Simulation summary

* nitrogen dangling bond with two Si neighbours and one Al neighbour plus an added F atom, near the interface of Si3N4 grown on the polar faces of Al0.25Ga0.75N, 1.1 Å inside a-Si3N4, from interface 1, the metal face (0001) of Al0.25Ga0.75N against Si3N4: DFT-r2SCAN (remark: one site in one model; the site was built around H, so may be tight; a lower structure may be missing; the passivant doesn't stay bonded at the defect; the defect moves or rebonds away from this site; not checked against measurements) detachment energy of fluorine as a free atom, with the charge state staying at -1 2.34 eV, E_bind(F) (isolated-atom reference, exothermic positive, EF at midgap of Al0.25Ga0.75N) 2.37 eV, binding energy with respect to free atomic fluorine for a Fermi level at the Al0.25Ga0.75N conduction-band edge (positive means favourable) 3.82 eV
* an O vacancy with added F near the interface of SiO2 on Si(001) (model 2), 0.8 Å into the Si from interface 1: DFT-HSE06 (remark: one site in one model; not checked against measurements) fluorine binding energy referenced to the free atom for a Fermi level at the silicon valence band edge (positive when bound) 4.51 eV, energy gained on binding a free fluorine atom when the Fermi level lies at silicon mid-gap 3.95 eV, binding energy relative to an isolated F atom with the Fermi level at the Si conduction band minimum (positive = bound) 4.15 eV